Fe<sub>5</sub>Rh (100) (space group C2/m, No. 12), 17.2 Å film by MACE-MPA-0 (machine-learned potential) -> surface energy 2.43 J m-2
Pb<sub>5</sub>Se<sub>4</sub>Te (110) (space group I4/mmm, No. 139), 12.4 Å film by HSE06 -> surface energy 0.08 J m-2
BaZn2Sb2 (space group P4/nmm), (100) surface, 12.6 Å film by PET-OMat-S (machine-learned potential) -> surface energy 0.28 J m-2
InAl2PSb2 (space group P3m1), (11-20) surface, 4.3 Å film by r2SCAN -> surface energy 0.42 J m-2
Pb<sub>4</sub>SnTe<sub>5</sub> (110) (space group I4/mmm, No. 139), 9.6 Å film by HSEsol (remark: doubtful: it includes the strain energy of another functional's geometry) -> surface energy 0.26 J m-2
Zn<sub>3</sub>S<sub>2</sub>Te (10-10) (space group P6<sub>3</sub>mc, No. 186), 6.8 Å film by optPBE-vdW (remark: doubtful: it includes the strain energy of another functional's geometry) -> surface energy 0.61 J m-2
SnPtO<sub>4</sub> (110) (space group I4<sub>1</sub>md, No. 109), 4.6 Å film by HSE06 -> surface energy 1.59 J m-2
RuBiSb (010) (space group P2<sub>1</sub>/c, No. 14), 10.2 Å film by MACE-MPA-0 (machine-learned potential) -> surface energy 0.83 J m-2
Zr4CuSe4S4 (space group F-43m), (001) surface, 15.6 Å film by SevenNet-l3i5 (machine-learned potential) -> surface energy 0.40 J m-2
MgZnS<sub>2</sub> (010) (space group Pmc2<sub>1</sub>, No. 26), 6.8 Å film by r2SCAN -> surface energy 0.61 J m-2
WVO<sub>4</sub> (010) (space group Pbcn, No. 60), 5.5 Å film by WC (remark: not the ground state; doubtful: it includes the strain energy of another functional's geometry) -> surface energy 1.55 J m-2
Ti3MoRh (space group Cmcm), (001) surface, 6.6 Å film by r2SCAN -> surface energy 2.28 J m-2
Ti5Mo (space group P-1), (110) surface, 5.3 Å film by PET-MAD-S 1.6 (machine-learned potential) -> surface energy 2.44 J m-2
MgSnPAs (010) (space group Cc, No. 9), 4.2 Å film by PBEsol -> surface energy 0.59 J m-2
NiBi (100) (space group Cmcm, No. 63), 9.2 Å film by HSE03+SOC (remark: doubtful: it includes the strain energy of another functional's geometry) -> surface energy 0.65 J m-2
TaV<sub>5</sub>C<sub>4</sub> (100) (space group C2/m, No. 12), 6.1 Å film by r2SCAN -> surface energy 2.47 J m-2